DFT results

r2SCAN run on indium zinc oxide (amorphous, 1 In per 2 Zn), O atom (bonded to 4 Zn; 2.95 Å from the defect) at interstitial H (charge -1; as a hydroxyl; nearest metals Zn at 2.2 Å, Zn at 2.4 Å, Zn at 2.5 Å, Zn at 2.5 Å and Zn at 2.6 Å) (remark: not checked against measurements; a learned potential made the glass; it may ionize in a larger cell; metals trap two of the electrons, and in HSE06 such forms are almost never as stable as charge +1; includes a lasting rearrangement of the glass; without the cell's charged background, about 0.2 eV higher per unit of positive charge; with the core hole its sign may differ) finished: O 1s BE shift (initial state only) vs. mean O BE of the defect-free film = 0.05 eV, defect-induced initial-state shift in the O 1s binding energy of the same atom = 0.12 eV
r2SCAN+rVV10 run on Ru(0001) with a quarter monolayer of atomic oxygen adsorbed at hcp hollows in a (2×2) arrangement, N atom (bonded to O and Co) of intact adsorbed Co(CO)3(NO), coverage 0.99 per nm² finished: N–O bond length = 1.15 Å, N–Co bond length = 1.63 Å, vertical offset Δz from the highest non-H atom of the pre-adsorption surface = 2.7 Å
r2SCAN with semicore states run on gallium zinc oxide (amorphous, 1 Ga per 1 Zn), Zn atom (bonded to 4 O at 1.92 to 2.09 Å), defect-free, quenched sample 6 (remark: such values missed their lab check; a learned potential made the glass) finished: nuclear quadrupole coupling constant C_Q of ⁶⁷Zn = 21.7 MHz
HISS run on non-defective Al-O bond near the Al2O3-on-In0.5Ga0.5As(001) interface (As-terminated), 1.7 Å into the amorphous Al2O3 from interface 1, the upper As-terminated (001) face of In0.5Ga0.5As against Al2O3, total charge 0, reaction: Al-O + H2 → Al-H + H-O (remark: one path at one site in one model; may include a change elsewhere in the stack; not checked against measurements) finished: forward activation energy = 1.13 eV, backward barrier = 1.82 eV, reaction energy ΔEr (EFS − EIS) = -0.69 eV